First-principles data

* LaYNi4 (F-43m): r²SCAN interband ε2 at 0.5 eV 70, interband ε2 at 0.75 eV 65, interband ε2 at 1 eV 65, interband ε2 at 1.25 eV 48, interband ε2 at 1.5 eV 28, interband ε2 at 2 eV 24
* Pt-Sn compound Pt₂Sn (I4/mmm): r²SCAN interband ε2 at 0.5 eV 26, interband ε2 at 0.75 eV 19, interband ε2 at 1 eV 11, interband ε2 at 1.25 eV 8.6, interband ε2 at 1.5 eV 9.4, interband ε2 at 2 eV 14
* Yb-Zn compound YbZn₂ (Imma): r²SCAN interband ε2 at 3 eV 7.2, interband ε2 at 5 eV 5.5
* Ca-Ru-Sn compound Ca₂RuSn₃ (P6₃/mmc): r²SCAN interband ε2 at 0.5 eV 6.8, interband ε2 at 0.75 eV 10, interband ε2 at 1 eV 17, interband ε2 at 1.25 eV 27, interband ε2 at 1.5 eV 35, interband ε2 at 2 eV 30
* Ag-Au-Sn compound AgAuSn₂ (P2₁/m): r²SCAN interband ε2 at 0.5 eV 121, interband ε2 at 0.75 eV 85, interband ε2 at 1 eV 58, interband ε2 at 1.25 eV 42, interband ε2 at 1.5 eV 34, interband ε2 at 2 eV 24
* calcium indium nitride Ca₃InN (Pm3̄m): r²SCAN interband ε2 at 3 eV 2.8, interband ε2 at 5 eV 3.5
* Y-Pt-Sn compound Y₂PtSn₄ (Amm2): r²SCAN interband ε2 at 0.5 eV 46, interband ε2 at 0.75 eV 28, interband ε2 at 1 eV 24, interband ε2 at 1.25 eV 23, interband ε2 at 1.5 eV 24, interband ε2 at 2 eV 25
* Cu₂O₃ (copper(III) oxide) (Cmmm): r²SCAN interband ε2 at 3 eV 8.0, interband ε2 at 5 eV 2.2
* Cr4RuPd (F-43m): r²SCAN interband ε2 at 3 eV 26, interband ε2 at 5 eV 9.0
* Ba2Pt6InGa (R-3m): r²SCAN interband ε2 at 3 eV 11, interband ε2 at 5 eV 5.2
* Ba-Pd-Ag compound Ba₂PdAg (P2₁/m): r²SCAN interband ε2 at 0.5 eV 11, interband ε2 at 0.75 eV 10, interband ε2 at 1 eV 11, interband ε2 at 1.25 eV 16, interband ε2 at 1.5 eV 16, interband ε2 at 2 eV 11
* niobium aluminum boride Nb₄AlB (P4/mcc): r²SCAN interband ε2 at 0.5 eV 50, interband ε2 at 0.75 eV 39, interband ε2 at 1 eV 36, interband ε2 at 1.25 eV 39, interband ε2 at 1.5 eV 35, interband ε2 at 2 eV 31
* Sr-Ni-Zn compound SrNi₃Zn₉ (C2/m): r²SCAN interband ε2 at 3 eV 13, interband ε2 at 5 eV 5.9
* SrHg3 (P63/mmc): r²SCAN interband ε2 at 3 eV 7.6, interband ε2 at 5 eV 3.4
* YMgPdCu (F-43m): r²SCAN interband ε2 at 0.5 eV 79, interband ε2 at 0.75 eV 48, interband ε2 at 1 eV 17, interband ε2 at 1.25 eV 8.8, interband ε2 at 1.5 eV 5.8, interband ε2 at 2 eV 3.6
* Ca-Zn-In compound Ca₂Zn₃In₅ (Ibam): r²SCAN interband ε2 at 3 eV 16, interband ε2 at 5 eV 3.6
* BaCa2MgIn4 (R-3m): r²SCAN interband ε2 at 0.5 eV 32, interband ε2 at 0.75 eV 66, interband ε2 at 1 eV 56, interband ε2 at 1.25 eV 45, interband ε2 at 1.5 eV 32, interband ε2 at 2 eV 17
* strontium zinc silicide Sr₃Zn₂Si₃ (Cmcm): r²SCAN interband ε2 at 3 eV 10, interband ε2 at 5 eV 6.7
* neodymium nickel boride Nd₂Ni₅B₄ (C2/m): r²SCAN interband ε2 at 0.5 eV 45, interband ε2 at 0.75 eV 39, interband ε2 at 1 eV 32, interband ε2 at 1.25 eV 31, interband ε2 at 1.5 eV 25, interband ε2 at 2 eV 16
* Sr-Mg-Pt compound SrMg₂Pt (Cmcm): r²SCAN interband ε2 at 0.5 eV 66, interband ε2 at 0.75 eV 45, interband ε2 at 1 eV 27, interband ε2 at 1.25 eV 20, interband ε2 at 1.5 eV 17, interband ε2 at 2 eV 8.8
* Ti-Nb-Pd-Cu compound TiNbPdCu (P4mm): r²SCAN interband ε2 at 3 eV 16, interband ε2 at 5 eV 9.9
* Zr-Ni-Sn compound ZrNi₂Sn₂ (P4/nmm): r²SCAN interband ε2 at 0.5 eV 50, interband ε2 at 0.75 eV 39, interband ε2 at 1 eV 26, interband ε2 at 1.25 eV 24, interband ε2 at 1.5 eV 22, interband ε2 at 2 eV 20
* La₈GeSb₃Te₄ (R3̄m): r2SCAN+rVV10 interband ε2 at 0.5 eV 1.8, interband ε2 at 0.75 eV 0.88, interband ε2 at 1 eV 0.57, interband ε2 at 1.25 eV 1.4, interband ε2 at 1.5 eV 4.6, interband ε2 at 2 eV 5.6
* Sc₈C₃S₄F (R3̄m): r²SCAN interband ε2 at 3 eV 5.8, interband ε2 at 5 eV 7.2
* strontium palladium platinum phosphide Sr₂Pd₂Pt₂P₃ (I4̄m2): r²SCAN interband ε2 at 0.5 eV 26, interband ε2 at 0.75 eV 18, interband ε2 at 1 eV 25, interband ε2 at 1.25 eV 21, interband ε2 at 1.5 eV 15, interband ε2 at 2 eV 16
* Sc₄GeCSb (Cmcm): r²SCAN interband ε2 at 0.5 eV 19, interband ε2 at 0.75 eV 19, interband ε2 at 1 eV 21, interband ε2 at 1.25 eV 14, interband ε2 at 1.5 eV 13, interband ε2 at 2 eV 15
* Au-Ag-Sn compound Au₂AgSn (Pmmn): r²SCAN interband ε2 at 0.5 eV 54, interband ε2 at 0.75 eV 40, interband ε2 at 1 eV 43, interband ε2 at 1.25 eV 44, interband ε2 at 1.5 eV 39, interband ε2 at 2 eV 26
* Co₂TeSe₃ (C2/m): r2SCAN+rVV10 interband ε2 at 3 eV 10, interband ε2 at 5 eV 5.8
* Ce3In (Pm-3m): r²SCAN interband ε2 at 0.5 eV 65, interband ε2 at 0.75 eV 60, interband ε2 at 1 eV 64, interband ε2 at 1.25 eV 45, interband ε2 at 1.5 eV 33, interband ε2 at 2 eV 25
* Y-Pd-Zn compound YPdZn₄ (Cmcm): r²SCAN interband ε2 at 0.5 eV 118, interband ε2 at 0.75 eV 77, interband ε2 at 1 eV 50, interband ε2 at 1.25 eV 32, interband ε2 at 1.5 eV 23, interband ε2 at 2 eV 13
* L10 PdCd: r²SCAN interband ε2 at 0.5 eV 17, interband ε2 at 0.75 eV 17, interband ε2 at 1 eV 14, interband ε2 at 1.25 eV 12, interband ε2 at 1.5 eV 9.7, interband ε2 at 2 eV 9.7
* Mg-In-Ga compound Mg₆In₅Ga (C2/m): r²SCAN interband ε2 at 0.5 eV 63, interband ε2 at 0.75 eV 51, interband ε2 at 1 eV 22, interband ε2 at 1.25 eV 38, interband ε2 at 1.5 eV 28, interband ε2 at 2 eV 18